Calculated properties

* HfS2Te2V (P2/m, #10), 2D form, 1 layer: r²SCAN work function φ 5.26 eV
* B8 AlAs, Li at the Al position, 1 in 18: r²SCAN (remark: doubtful) DOS near EF (about ±0.4 eV) 0.300 states/eV per atom
* Al2Ga3In3N8 (Pm, #6), neutral In-on-Ga antisite (site 3 of 3), 32-atom cell, from the pure elements: GGA-PBEsol formation enthalpy 1.22 eV
* La2PdAu3Ge4 (P-4m2), Ga substituting for Ge (site 2 of 3), 1 in 16: r²SCAN DOS near EF (about ±0.4 eV) 0.414 states/eV per atom
* BiHf2NaO6 (C2/m, #12), vanadium at the Hf position, 1 in 6: HSE energy of substitution 1.81 eV
* CdGa2HfO6(11-20) (P-3m1, #164), 3.4 Å film: HSE CBM depth below vacuum 3.56 eV
* IrCo6Ni5 (Cmmm), neutral Ni vacancy (site 3 of 3), 36-atom cell: HSE12s (remark: doubtful: the cells may be in different spin or electronic states, so their differences needn't come from the stated change) DOS near EF (about ±0.4 eV) 0.235 states/eV per atom, DOS spin polarization near EF -18.93 %, total spin magnetic moment of the cell 54.9 μ_B, maximum local spin moment 2.447 μ_B
* S2Ta (R-3m, #166), In at the Ta position, 25% In: LDA+SOC DOS near EF (about ±0.4 eV) 0.387 states/eV per atom
* Cl6Cs2FeLi, slab model of the (110) surface, about 14 Å thick: HSE (remark: not the ground state) maximum local spin moment 4.165 μ_B
* L12 Cu3Pd, Mo at the Pd position, 25% Mo: r²SCAN DOS near EF (about ±0.4 eV) 0.594 states/eV per atom
* GaNiV (P-6m2, #187): GGA-PBEsol V/N 12.4 Å³/atom
* AgInNi2(10-10) (P-3m1, #164), 14.6 Å film: r²SCAN DOS near EF (about ±0.2 eV) 0.653 states/eV per atom
* AlGaNP (P3m1, #156): GGA-PBEsol C44 48.26 GPa, Poisson's ratio (Voigt–Reuss–Hill average) 0.298, calculated Vickers hardness (empirical relation) 7.717 GPa, polycrystalline longitudinal elastic wave velocity vl 6.830 km s⁻¹, polycrystalline transverse sound velocity 3.662 km s⁻¹, θD from elastic constants 489.0 K
* B4Rh3Sc (P6_3/m, #176), neutral Sc vacancy, 32-atom cell, from the pure elements: r²SCAN formation enthalpy 4.55 eV
* Ti4NbAl5 (Cm), Si substituting for Al (next to 6 Al, 2 Nb and 4 Ti), 1 in 15: HSE energy of substitution -0.01 eV
* Ir3Rh5 (P4/mmm, #123): optB88-vdW (remark: doubtful: it includes the strain energy of another functional's geometry) ΔEf 0.00 eV/atom